Relaxed structures from a DFT study of these cases:
- Al on Si's site with added H near the interface of nitrided SiO2 on the polar faces of 4H-SiC
- Al on Si's site near the interface of nitrided SiO2 on the polar faces of 4H-SiC

They can include metastable forms and reference structures, such as a clean host or a free molecule. Learned potentials proposed many of the starting structures, and made any amorphous part.

A periodic cell (AlC83H4N13O62Si121), relaxed in r2SCAN:
284
Lattice="11.0972 0 0 -0.4268 11.089 0 -0.4669 -0.38 26.8402" pbc="T T T"
C 7.982 0.698 0.551
C 2.022 2.055 0.724
C 3.281 7.283 0.7
C 0.203 7.943 0.694
C 10.126 2.935 0.807
C 6.336 6.51 0.763
N 5.001 1.375 0.933
C 1.211 5.053 0.875
N 8.371 8.781 0.896
N 5.401 9.562 0.875
N 10.539 10.967 0.909
N 7.091 3.605 0.983
N 4.19 4.281 0.984
N 9.247 5.818 1.015
N 2.445 10.246 0.951
Si 9.725 1.132 1.317
Si 5.022 7.848 1.285
Si 1.989 8.546 1.338
Si 10.042 9.284 1.306
Si 7.1 10.004 1.261
Si 1.572 0.321 1.371
Si 6.678 1.899 1.359
Si 3.753 2.585 1.372
Si 0.759 3.328 1.437
Si 8.774 4.131 1.441
Si 5.838 4.773 1.447
Si 2.94 5.51 1.436
Si 8.045 7.071 1.411
Si 4.134 10.755 1.369
Si -0.162 6.244 1.475
C 9.68 1.132 3.224
C 4.989 7.768 3.204
C 1.987 8.493 3.237
C 10.122 9.235 3.222
C 7.126 10.026 3.192
C 1.573 0.377 3.26
C 6.706 1.854 3.252
C 3.707 2.588 3.269
C 0.741 3.33 3.305
C 8.829 4.084 3.31
C 5.852 4.824 3.315
C 2.878 5.559 3.305
C -0.123 6.282 3.327
C 7.978 7.051 3.287
C 4.137 10.731 3.256
Si 6.273 0.137 3.882
Si 3.282 0.867 3.9
Si 0.296 1.602 3.898
Si 8.404 2.35 3.9
Si 5.42 3.085 3.909
Si 2.448 3.825 3.926
Si 10.544 4.557 3.936
Si 7.555 5.322 3.933
Si 4.577 6.058 3.915
Si 1.587 6.782 3.917
Si 9.689 7.533 3.916
Si 6.697 8.293 3.862
Si 3.707 9.003 3.866
Si 0.719 9.738 3.883
Si 8.834 10.486 3.855
C 6.273 0.136 5.782
C 3.285 0.872 5.796
C 0.296 1.608 5.794
C 8.408 2.349 5.796
C 5.422 3.09 5.801
C 2.44 3.83 5.813
C 10.547 4.565 5.819
C 7.558 5.316 5.816
C 4.573 6.057 5.805
C 1.584 6.787 5.808
C 9.69 7.531 5.804
C 6.695 8.278 5.769
C 3.71 9.002 5.772
C 0.725 9.741 5.782
C 8.835 10.483 5.765
Si 1.58 0.376 6.417
Si 9.688 1.115 6.413
Si 6.7 1.858 6.419
Si 3.716 2.595 6.428
Si 0.731 3.333 6.429
Si 8.835 4.076 6.428
Si 5.849 4.819 6.426
Si 2.865 5.558 6.432
Si -0.125 6.298 6.431
Si 7.978 7.046 6.42
Si 4.994 7.782 6.413
Si 2.006 8.514 6.419
Si 10.115 9.258 6.413
Si 7.125 9.995 6.402
Si 4.139 10.727 6.411
C 1.584 0.38 8.306
C 9.689 1.117 8.303
C 6.698 1.864 8.307
C 3.716 2.6 8.316
C 0.732 3.337 8.317
C 8.837 4.08 8.312
C 5.849 4.819 8.314
C 2.863 5.556 8.32
C -0.126 6.3 8.318
C 7.979 7.042 8.31
C 4.994 7.776 8.299
C 2.005 8.515 8.308
C 10.115 9.26 8.301
C 7.123 9.992 8.292
C 4.138 10.728 8.305
Si -0.119 -0.11 8.942
Si 7.975 0.626 8.925
Si 4.991 1.364 8.941
Si 2.012 2.101 8.944
Si 10.117 2.845 8.93
Si 7.131 3.59 8.941
Si 1.154 5.068 8.948
Si 9.263 5.807 8.943
Si 6.27 6.547 8.942
Si 3.288 7.286 8.941
Si 0.294 8.03 8.948
Si 8.407 8.771 8.934
Si 5.416 9.494 8.937
Si 4.147 4.326 8.951
Si 2.431 10.234 8.951
C -0.112 -0.102 10.832
C 7.966 0.628 10.808
C 4.987 1.365 10.838
C 2.016 2.105 10.84
C 10.124 2.847 10.822
C 7.142 3.596 10.839
C 9.266 5.808 10.842
C 6.273 6.546 10.838
C 3.286 7.284 10.826
C 0.283 8.037 10.842
C 8.403 8.778 10.82
C 5.405 9.484 10.834
C 2.429 10.224 10.847
C 4.155 4.331 10.854
C 1.155 5.074 10.855
Si 9.679 1.11 11.414
Si 6.697 1.869 11.441
Si 0.736 3.337 11.422
Si 7.982 7.057 11.444
Si 7.104 9.992 11.445
Si 1.6 0.37 11.502
Si 3.718 2.607 11.465
Si 8.859 4.077 11.455
Si 5.87 4.827 11.479
Si 2.874 5.576 11.459
Si -0.13 6.325 11.472
Si 4.983 7.756 11.487
Si 1.992 8.492 11.498
Si 10.103 9.281 11.488
Si 4.131 10.719 11.463
C 9.644 1.095 13.267
C 6.692 1.882 13.31
C 0.691 3.216 13.316
C 7.984 7.055 13.31
C 2.022 8.416 13.347
C 7.059 9.996 13.328
C 1.638 0.406 13.386
C 3.736 2.62 13.381
C 8.883 4.066 13.392
C 5.908 4.834 13.394
C 2.875 5.559 13.351
C -0.135 6.343 13.382
C 4.979 7.729 13.413
C 10.029 9.304 13.358
C 4.122 10.713 13.351
Si 2.438 3.863 13.845
Si 6.233 0.153 13.942
Si 0.251 1.466 13.908
Si 8.414 2.334 13.926
Si 10.612 4.611 13.876
Si 7.634 5.352 13.945
Si 3.669 8.968 13.936
Si 8.745 10.497 13.923
Si 3.312 0.882 13.989
Si 5.462 3.131 14.002
Si 4.577 5.989 14.043
Si 9.648 7.63 13.961
Si 6.685 8.264 13.973
Si 1.584 6.748 14.073
Al 0.726 9.717 14.117
C 0.913 3.908 14.875
H 0.153 1.415 15.384
H 6.703 8.264 15.454
O 3.613 0.991 15.618
O 8.406 2.162 15.562
H 0.706 3.177 15.647
O 7.926 5.466 15.557
O 3.485 8.927 15.565
O 8.514 10.703 15.562
N 6.283 0.408 15.685
O 4.53 5.662 15.679
N 9.518 7.77 15.684
N 5.385 3.102 15.757
N 1.622 6.777 15.856
N 0.763 9.424 15.968
Si 7.911 0.727 16.19
Si 5.042 1.46 16.288
Si 2.133 8.424 16.328
Si 8.981 6.326 16.446
Si 4.999 4.492 16.735
O 10.338 5.411 16.688
Si -0.598 8.751 16.753
Si 0.605 6.219 17.175
O 6.099 5.178 17.716
O 7.908 0.841 17.77
O 3.898 3.912 17.82
O 8.213 6.765 17.769
O -0.007 7.61 17.77
O 2.644 8.297 17.845
O 4.898 1.504 17.904
O 9.716 9.628 17.875
Si 6.86 6.347 18.535
O 1.149 5.6 18.603
Si 3.972 2.566 18.743
O 5.938 7.669 18.703
O 0.252 0.616 18.831
O 2.496 1.943 18.924
Si 9.982 10.439 19.239
Si 7.604 0.372 19.278
O 6.009 10.331 19.33
O 2.044 10.362 19.307
Si 2.467 8.801 19.354
Si 1.712 0.688 19.535
O 8.983 -0.242 19.813
Si 5.519 8.829 19.758
O 7.416 5.796 19.942
Si 0.67 6.338 20.015
O 3.933 8.774 20.032
O 7.379 1.725 20.13
O 10.129 6.182 20.117
O 1.423 7.797 20.098
O 4.58 2.781 20.216
O -0.4 9.785 20.582
Si 8.788 5.5 20.753
O 8.902 3.872 20.863
O 1.449 0.816 21.145
O 6.227 8.438 21.151
Si 7.885 2.696 21.336
O 1.177 5.621 21.39
Si 5.096 2.6 21.735
Si 0.206 10.662 21.829
O 6.512 3.377 21.889
O 5.418 1.061 22.156
O 8.56 6.117 22.222
O 7.609 10.398 22.176
O 8.606 1.825 22.501
Si 6.605 9.19 22.514
O 3.958 3.107 22.75
O 10.529 0.083 22.762
O 1.242 9.892 22.814
Si 8.967 0.326 23.003
Si 1.28 5.766 22.992
O 5.31 9.801 23.258
O 2.338 6.904 23.441
Si 5.271 0.227 23.537
Si 7.719 6.587 23.497
O 7.321 8.139 23.466
O 1.812 4.361 23.562
O 6.388 5.68 23.674
O -0.108 6.123 23.733
O 3.711 0.207 23.88
Si 3.169 3.65 24.041
Si 2.025 10.342 24.167
O 8.626 0.012 24.575
O 4.579 7.301 24.695
O 6.136 0.861 24.776
O 4.188 4.664 24.783
Si 5.286 5.845 24.833
O 8.627 6.513 24.814
Si 2.981 7.505 24.789
O 2.559 9.04 24.936
O 1.499 0.117 25.139
O 2.641 2.52 25.073
Si 10.121 6.043 25.097
O -0.061 2.146 25.217
O 8.263 2.366 25.356
Si 7.597 0.861 25.513
O 9.987 4.46 25.469
Si 1.416 1.641 25.688
Si 9.73 2.904 25.828
O 2.519 6.687 26.124
O -0.297 7.14 26.123
O 6.12 5.85 26.213
H 0.789 4.678 26.625

A periodic cell (AlC83H4N13O62Si121, charge -2), relaxed in r2SCAN:
284
Lattice="11.0972 0 0 -0.4268 11.089 0 -0.4669 -0.38 26.8402" pbc="T T T"
C 7.985 0.709 0.555
C 2.027 2.066 0.722
C 6.335 6.516 0.747
C 3.283 7.286 0.681
C 0.204 7.947 0.674
C 10.13 2.944 0.808
N 5.004 1.383 0.932
C 1.215 5.06 0.872
N 8.372 8.789 0.89
N 5.404 9.571 0.871
N 2.449 10.255 0.947
N 10.542 10.975 0.905
N 7.094 3.612 0.98
N 4.193 4.288 0.978
N 9.247 5.824 1.007
Si 9.728 1.14 1.322
Si 5.023 7.854 1.28
Si 1.992 8.552 1.326
Si 10.045 9.29 1.301
Si 7.102 10.012 1.265
Si 1.576 0.33 1.371
Si 6.68 1.908 1.365
Si 3.757 2.594 1.375
Si 0.764 3.337 1.44
Si 8.776 4.138 1.444
Si 5.841 4.781 1.445
Si 2.943 5.518 1.435
Si 8.045 7.076 1.405
Si 4.138 10.763 1.372
Si -0.161 6.252 1.467
C 9.683 1.139 3.223
C 4.991 7.775 3.197
C 1.991 8.499 3.226
C 10.125 9.242 3.214
C 7.129 10.034 3.19
C 1.576 0.385 3.256
C 6.709 1.863 3.252
C 3.711 2.597 3.267
C 0.745 3.339 3.303
C 8.831 4.092 3.308
C 5.855 4.833 3.309
C 2.881 5.567 3.3
C -0.121 6.291 3.318
C 7.978 7.059 3.279
C 4.141 10.739 3.254
Si 6.276 0.146 3.889
Si 3.286 0.875 3.905
Si 0.299 1.611 3.903
Si 8.407 2.358 3.907
Si 5.424 3.095 3.915
Si 2.451 3.834 3.93
Si 10.547 4.567 3.939
Si 7.557 5.331 3.936
Si 4.581 6.066 3.918
Si 1.589 6.79 3.918
Si 9.69 7.54 3.916
Si 6.699 8.3 3.866
Si 3.709 9.01 3.869
Si 0.722 9.744 3.883
Si 8.838 10.493 3.859
C 6.277 0.146 5.783
C 3.289 0.88 5.793
C 0.299 1.616 5.79
C 8.411 2.358 5.796
C 5.427 3.099 5.798
C 2.444 3.839 5.809
C 10.549 4.575 5.814
C 7.56 5.326 5.813
C 4.577 6.066 5.802
C 1.587 6.795 5.803
C 9.692 7.539 5.8
C 6.697 8.286 5.767
C 3.712 9.01 5.771
C 0.728 9.746 5.776
C 8.838 10.49 5.761
Si 1.581 0.382 6.422
Si 9.691 1.121 6.421
Si 6.704 1.868 6.433
Si 3.721 2.605 6.435
Si 0.733 3.341 6.437
Si 8.837 4.087 6.436
Si 5.852 4.829 6.439
Si 2.869 5.566 6.44
Si -0.124 6.306 6.439
Si 7.981 7.054 6.432
Si 4.996 7.79 6.424
Si 2.008 8.52 6.43
Si 10.119 9.264 6.423
Si 7.129 10.004 6.413
Si 4.142 10.737 6.422
C 1.585 0.386 8.296
C 9.691 1.122 8.298
C 6.702 1.876 8.313
C 3.722 2.611 8.307
C 0.733 3.344 8.31
C 8.837 4.093 8.306
C 5.852 4.828 8.318
C 2.868 5.564 8.313
C -0.124 6.309 8.313
C 7.984 7.05 8.313
C 4.996 7.785 8.301
C 2.008 8.522 8.311
C 10.12 9.268 8.303
C 7.127 10.002 8.294
C 4.143 10.741 8.306
Si 7.979 0.637 8.942
Si 2.02 2.106 8.946
Si 10.111 2.854 8.934
Si 8.412 8.78 8.95
Si -0.116 -0.101 8.956
Si 4.991 1.382 8.961
Si 7.14 3.604 8.965
Si 4.147 4.333 8.967
Si 1.158 5.079 8.957
Si 9.27 5.814 8.963
Si 6.274 6.557 8.958
Si 3.291 7.289 8.959
Si 0.296 8.034 8.967
Si 5.419 9.504 8.951
Si 2.433 10.246 8.959
C -0.111 -0.093 10.84
C 7.97 0.639 10.818
C 4.985 1.392 10.849
C 2.026 2.103 10.812
C 10.107 2.852 10.798
C 1.157 5.077 10.834
C 6.278 6.557 10.842
C 3.287 7.281 10.835
C 8.409 8.788 10.825
C 5.408 9.495 10.839
C 2.433 10.243 10.838
C 7.155 3.613 10.855
C 4.156 4.339 10.854
C 9.275 5.816 10.852
C 0.286 8.036 10.852
Si 9.687 1.13 11.439
Si 0.73 3.325 11.396
Si 1.602 0.389 11.52
Si 6.7 1.888 11.46
Si 3.696 2.634 11.516
Si 8.882 4.091 11.513
Si 5.867 4.835 11.496
Si 2.863 5.56 11.496
Si -0.117 6.31 11.518
Si 7.992 7.063 11.46
Si 4.982 7.762 11.504
Si 1.999 8.513 11.495
Si 10.114 9.286 11.511
Si 7.111 10.003 11.459
Si 4.135 10.743 11.467
C 0.714 3.291 13.199
C 9.668 1.13 13.293
C 6.696 1.906 13.322
C 7.995 7.064 13.314
C 2.038 8.477 13.318
C 7.076 10.015 13.334
C 4.131 10.748 13.34
C 1.629 0.444 13.398
C 3.694 2.673 13.426
C 8.922 4.096 13.449
C 5.9 4.846 13.394
C 2.859 5.546 13.37
C -0.106 6.329 13.414
C 4.982 7.742 13.419
C 10.04 9.305 13.373
Si 6.242 0.173 13.936
Si 0.294 1.612 13.907
Si 8.425 2.371 13.948
Si 3.679 9.007 13.928
Si 8.775 10.518 13.939
Si 3.309 0.925 13.986
Si 5.43 3.145 14.005
Si 7.633 5.358 13.958
Si 4.55 5.987 14.049
Si 1.629 6.807 14.035
Si 9.678 7.609 13.979
Si 6.697 8.273 13.976
Si 2.249 3.902 14.063
Si -0.326 4.553 14.068
Al 0.729 9.751 14.147
H 0.215 1.611 15.385
H 6.71 8.29 15.455
O 3.501 9.018 15.548
O 3.611 0.982 15.62
O 8.395 2.169 15.585
C 0.993 4.333 15.59
O 7.777 5.534 15.575
O 8.525 10.71 15.579
N 6.285 0.405 15.682
O 4.538 5.657 15.688
N 9.513 7.743 15.692
N 5.386 3.094 15.769
N 1.734 6.854 15.761
H 0.705 3.38 16.044
N 0.772 9.418 15.995
Si 7.91 0.727 16.186
Si 5.037 1.451 16.278
Si 2.168 8.428 16.31
Si 8.893 6.335 16.467
Si 4.975 4.476 16.735
O 10.121 5.341 16.76
Si -0.487 8.563 16.777
Si 0.707 5.803 16.878
O 0.15 7.337 17.628
O 8.077 6.874 17.743
O 7.898 0.805 17.774
O 3.873 3.878 17.82
O 6.048 5.149 17.76
O 2.757 8.342 17.813
O 4.876 1.472 17.898
O 9.857 9.39 17.974
O 1.171 5.389 18.507
Si 6.791 6.351 18.535
Si 3.927 2.524 18.713
O 5.812 7.623 18.769
O 0.167 0.554 18.879
O 2.448 1.897 18.899
Si 7.59 0.286 19.257
Si 2.438 8.769 19.31
O 1.967 10.322 19.299
O 5.937 10.307 19.325
Si 9.977 10.308 19.265
Si 1.656 0.653 19.516
Si 0.655 6.257 19.799
Si 5.435 8.819 19.784
O 8.497 10.646 19.758
O 7.394 5.786 19.926
O 10.106 6.121 20.007
O 1.382 7.734 19.971
O 7.419 1.627 20.148
O 3.856 8.787 20.105
O 4.536 2.706 20.203
Si 8.788 5.469 20.681
O -0.427 9.743 20.663
O 8.882 3.836 20.82
O 1.436 0.802 21.139
O 6.179 8.464 21.175
Si 7.887 2.657 21.31
O 1.134 5.632 21.288
Si 5.084 2.545 21.703
O 6.499 3.326 21.843
Si 0.205 10.661 21.85
O 5.415 1.014 22.157
O 8.579 6.074 22.174
O 7.632 10.396 22.194
O 8.61 1.83 22.515
Si 6.622 9.189 22.523
O 3.971 3.057 22.745
O 10.545 0.102 22.804
O 1.25 9.903 22.836
Si 1.27 5.769 22.876
Si 8.978 0.335 23.018
O 5.363 9.798 23.334
Si 7.744 6.556 23.446
O 2.324 6.899 23.395
O 7.36 8.112 23.43
O 1.829 4.367 23.457
Si 5.289 0.22 23.56
O 6.4 5.668 23.651
O -0.091 6.106 23.696
O 3.734 0.187 23.925
Si 3.159 3.654 23.992
Si 2.034 10.335 24.186
O 8.627 0.024 24.591
O 4.568 7.29 24.645
O 4.184 4.663 24.74
O 6.14 0.896 24.787
Si 5.287 5.842 24.8
O 8.643 6.478 24.772
Si 2.966 7.48 24.751
O 2.545 9.012 24.94
O 2.611 2.55 25.048
Si 10.146 6.037 25.06
O 1.516 0.119 25.16
O -0.069 2.13 25.219
O 8.266 2.384 25.362
Si 7.6 0.88 25.522
O 10.019 4.46 25.466
Si 1.418 1.649 25.686
Si 9.737 2.911 25.831
O 2.532 6.665 26.104
O -0.297 7.144 26.099
O 6.104 5.857 26.193
H 0.796 4.684 26.623

A periodic cell (AlC83H4N13O62Si121, charge -1, net moment 1 μB), relaxed in r2SCAN:
284
Lattice="11.0972 0 0 -0.4268 11.089 0 -0.4669 -0.38 26.8402" pbc="T T T"
C 7.981 0.692 0.546
C 2.022 2.048 0.718
C 3.28 7.276 0.695
C 0.202 7.935 0.688
C 10.125 2.928 0.802
C 6.334 6.503 0.757
N 5 1.366 0.926
C 1.211 5.046 0.868
N 8.37 8.774 0.889
N 5.401 9.554 0.868
N 2.445 10.238 0.944
N 10.538 10.959 0.901
N 7.09 3.597 0.975
N 4.189 4.273 0.975
N 9.245 5.811 1.007
Si 9.724 1.124 1.315
Si 5.022 7.84 1.285
Si 1.989 8.538 1.336
Si 10.041 9.276 1.303
Si 7.099 9.996 1.259
Si 1.572 0.313 1.367
Si 6.676 1.891 1.357
Si 3.753 2.577 1.369
Si 0.759 3.321 1.433
Si 8.772 4.124 1.438
Si 5.837 4.765 1.443
Si 2.94 5.503 1.433
Si 8.044 7.063 1.407
Si 4.134 10.746 1.367
Si -0.163 6.237 1.47
C 9.679 1.122 3.217
C 6.706 1.845 3.246
C 4.989 7.759 3.199
C 1.988 8.484 3.231
C 10.121 9.226 3.214
C 7.125 10.017 3.186
C 1.573 0.367 3.253
C 3.708 2.58 3.262
C 0.741 3.322 3.297
C 8.828 4.076 3.303
C 5.852 4.816 3.307
C 2.878 5.551 3.298
C -0.123 6.274 3.319
C 7.977 7.043 3.28
C 4.138 10.722 3.25
Si 6.273 0.129 3.882
Si 3.283 0.858 3.898
Si 0.296 1.593 3.894
Si 8.403 2.341 3.897
Si 5.421 3.077 3.906
Si 2.449 3.816 3.922
Si 10.543 4.549 3.932
Si 7.553 5.315 3.93
Si 4.578 6.049 3.913
Si 1.587 6.773 3.915
Si 9.687 7.524 3.913
Si 6.696 8.284 3.863
Si 3.706 8.994 3.867
Si 0.718 9.728 3.88
Si 8.834 10.476 3.853
C 6.273 0.127 5.778
C 3.287 0.862 5.788
C 0.297 1.596 5.783
C 8.409 2.34 5.788
C 5.426 3.081 5.792
C 2.442 3.821 5.802
C 10.546 4.556 5.809
C 7.556 5.309 5.807
C 4.574 6.048 5.799
C 1.584 6.777 5.801
C 9.688 7.521 5.797
C 6.694 8.268 5.766
C 3.709 8.992 5.77
C 0.725 9.727 5.774
C 8.834 10.47 5.756
Si 1.579 0.362 6.41
Si 9.687 1.101 6.406
Si 6.702 1.849 6.421
Si 3.721 2.587 6.423
Si 0.731 3.323 6.423
Si 8.833 4.07 6.422
Si 5.85 4.81 6.43
Si 2.868 5.548 6.43
Si -0.127 6.288 6.428
Si 7.978 7.036 6.423
Si 4.993 7.771 6.418
Si 2.005 8.502 6.423
Si 10.116 9.246 6.415
Si 7.125 9.985 6.405
Si 4.139 10.718 6.414
C 1.584 0.362 8.287
C 9.687 1.1 8.284
C 6.701 1.855 8.305
C 3.725 2.592 8.298
C 0.732 3.325 8.299
C 8.832 4.074 8.294
C 5.849 4.809 8.313
C 2.868 5.545 8.308
C -0.128 6.291 8.306
C 7.981 7.031 8.309
C 4.993 7.765 8.3
C 2.005 8.5 8.309
C 10.117 9.247 8.299
C 7.123 9.981 8.289
C 4.139 10.718 8.303
Si -0.118 -0.12 8.94
Si 7.977 0.616 8.928
Si 4.992 1.357 8.946
Si 2.023 2.082 8.919
Si 10.104 2.831 8.904
Si 7.136 3.583 8.95
Si 1.157 5.064 8.936
Si 9.267 5.794 8.949
Si 6.272 6.537 8.949
Si 8.409 8.76 8.939
Si 5.416 9.484 8.943
Si 4.146 4.315 8.957
Si 3.288 7.27 8.952
Si 0.294 8.014 8.959
Si 2.431 10.222 8.954
C -0.111 -0.112 10.826
C 7.968 0.617 10.809
C 4.987 1.361 10.838
C 2.034 2.076 10.782
C 10.099 2.827 10.764
C 7.15 3.59 10.845
C 1.157 5.063 10.817
C 9.273 5.794 10.845
C 6.277 6.537 10.84
C 3.284 7.263 10.836
C 8.406 8.767 10.819
C 5.406 9.473 10.835
C 2.429 10.212 10.845
C 4.155 4.321 10.855
C 0.283 8.014 10.853
Si 0.727 3.299 11.318
Si 9.685 1.109 11.416
Si 6.698 1.863 11.447
Si 7.107 9.983 11.449
Si 1.602 0.371 11.5
Si 3.705 2.603 11.481
Si 8.879 4.064 11.48
Si 5.871 4.816 11.488
Si 2.86 5.547 11.486
Si -0.121 6.288 11.503
Si 7.99 7.043 11.45
Si 4.982 7.743 11.495
Si 1.993 8.481 11.504
Si 10.11 9.27 11.492
Si 4.132 10.714 11.464
C 0.714 3.258 13.105
C 9.669 1.111 13.274
C 6.693 1.88 13.313
C 7.997 7.046 13.313
C 7.073 9.994 13.33
C 4.126 10.711 13.348
C 1.632 0.432 13.384
C 3.712 2.634 13.392
C 8.926 4.061 13.418
C 5.915 4.828 13.398
C 2.857 5.526 13.382
C -0.122 6.297 13.422
C 4.981 7.72 13.417
C 2.025 8.426 13.351
C 10.039 9.294 13.356
Si 6.239 0.15 13.937
Si 0.294 1.603 13.875
Si 8.423 2.342 13.927
Si 2.289 3.823 13.931
Si 7.66 5.334 13.949
Si 3.674 8.969 13.934
Si 8.77 10.507 13.918
Si 3.313 0.896 13.979
Si 5.44 3.126 13.994
Si -0.335 4.496 13.984
Si 4.561 5.969 14.042
Si 9.673 7.607 13.963
Si 6.695 8.255 13.97
Si 1.591 6.751 14.073
Al 0.727 9.746 14.109
C 1.041 4.122 15.346
H 0.225 1.68 15.355
H 6.71 8.261 15.452
O 3.617 0.975 15.616
O 8.398 2.162 15.566
O 7.906 5.488 15.569
O 3.49 8.943 15.565
O 8.527 10.707 15.561
N 6.286 0.399 15.685
O 4.538 5.665 15.687
N 9.52 7.79 15.687
N 5.383 3.095 15.76
N 1.614 6.823 15.862
N 0.763 9.461 15.97
Si 7.914 0.724 16.18
Si 5.04 1.452 16.279
Si 2.132 8.458 16.328
H 0.97 3.752 16.366
Si 8.944 6.368 16.454
Si 4.996 4.486 16.727
Si -0.59 8.768 16.748
O 10.275 5.461 16.773
Si 0.593 6.231 17.161
O 6.09 5.168 17.728
O 7.907 0.829 17.766
O 3.897 3.911 17.825
O 8.148 6.844 17.755
O 0.017 7.642 17.776
O 2.657 8.342 17.848
O 4.887 1.493 17.901
O 9.718 9.643 17.876
Si 6.827 6.359 18.528
O 1.149 5.617 18.599
Si 3.969 2.563 18.732
O 5.873 7.655 18.729
O 0.229 0.642 18.852
O 2.485 1.96 18.936
Si 9.972 10.449 19.238
Si 7.597 0.367 19.269
O 5.998 10.328 19.337
O 2.019 10.383 19.319
Si 2.453 8.824 19.355
Si 1.694 0.71 19.542
O 8.969 -0.25 19.82
Si 5.491 8.835 19.769
O 7.413 5.809 19.929
Si 0.664 6.355 19.997
O 7.375 1.723 20.123
O 10.122 6.196 20.112
O 1.416 7.813 20.102
O 3.907 8.809 20.064
O 4.581 2.768 20.211
O -0.409 9.795 20.585
Si 8.782 5.508 20.736
O 8.894 3.878 20.852
O 1.435 0.833 21.157
O 6.207 8.441 21.161
Si 7.884 2.696 21.323
O 1.167 5.633 21.377
Si 5.096 2.591 21.726
Si 0.2 10.669 21.828
O 6.51 3.371 21.886
O 5.42 1.054 22.156
O 8.554 6.115 22.212
O 7.6 10.399 22.179
O 8.61 1.827 22.49
Si 6.599 9.19 22.518
O 3.959 3.096 22.745
O 10.524 0.078 22.772
O 1.239 9.896 22.808
Si 8.962 0.328 22.999
Si 1.275 5.768 22.976
O 5.311 9.8 23.276
O 2.332 6.903 23.436
Si 5.27 0.228 23.54
O 1.812 4.36 23.54
Si 7.717 6.584 23.488
O 7.322 8.137 23.464
O 6.384 5.679 23.666
O -0.111 6.117 23.726
O 3.709 0.208 23.879
Si 3.164 3.647 24.028
Si 2.023 10.342 24.161
O 8.619 0.014 24.571
O 4.575 7.298 24.684
O 6.131 0.869 24.779
O 4.183 4.662 24.771
Si 5.282 5.843 24.826
O 8.624 6.504 24.806
Si 2.977 7.503 24.782
O 2.558 9.038 24.928
O 1.498 0.115 25.135
O 2.632 2.522 25.063
Si 10.12 6.037 25.09
O -0.065 2.14 25.211
O 8.26 2.366 25.352
Si 7.593 0.862 25.514
O 9.987 4.455 25.462
Si 1.414 1.638 25.684
Si 9.728 2.899 25.825
O 2.519 6.684 26.117
O -0.299 7.135 26.115
O 6.114 5.846 26.205
H 0.79 4.672 26.618
